DFT (PBEsol) gives Ti6RhCu (Cmmm) a calculated VBM–CBM gap of 0.00 eV.

DFT (PBEsol) predicts that Hf4GaGeB2 (P-6m2) has a calculated VBM–CBM gap of 0.00 eV.

HISS gives Au8Ag (I4/mmm) a calculated VBM–CBM gap of 0.00 eV.

r2SCAN meta-GGA predicts that LiCdSeH (R-3m) (on the lattice of LiZnSeH) has a calculated VBM–CBM gap of 2.05 eV.

OFR2 gives RhNi2Cu2Al5 (P4mm) (-0.5% biaxial strain in the (001) plane) a calculated VBM–CBM gap of 0.00 eV.

PBEsol+DMFT gives CuPbF6 (P-31c) a calculated VBM–CBM gap of 2.96 eV.

r2SCAN meta-GGA gives CrPd6In (P4/mmm) (+1.5% uniaxial strain along [100]) a calculated VBM–CBM gap of 0.00 eV.

vdW-DF-cx predicts that Sc2NiAg (P4/mmm) has a calculated VBM–CBM gap of 0.00 eV.

r2SCAN meta-GGA gives Ba2Mo3O8 (C2/m) a calculated VBM–CBM gap of 0.00 eV.

HSE06 hybrid DFT gives Zr3O (R-3c) (+1.5% uniaxial strain along [11-20]) a calculated VBM–CBM gap of 0.00 eV.

HSE06 hybrid DFT gives Ca2GaO3Br (P4/nmm) (at 9 GPa) a calculated VBM–CBM gap of 5.14 eV.

PBE0 gives Cs3LuF6 (Fm-3m) (on the lattice of Cs3ScF6) a calculated VBM–CBM gap of 8.42 eV.

RS-DDH predicts that Ca2CdTe3 (Immm) has a calculated VBM–CBM gap of 1.67 eV.

evGW0@PBEsol gives copper(I) phosphide (Pm-3m) a calculated VBM–CBM gap of 0.99 eV.

DFT (PBEsol) predicts that Co2Pb5 (R-3m) has a calculated VBM–CBM gap of 0.00 eV.

HSE06 hybrid DFT predicts that pyrite-type GeN2 (+1% biaxial strain in the (001) plane) has a calculated VBM–CBM gap of 3.65 eV.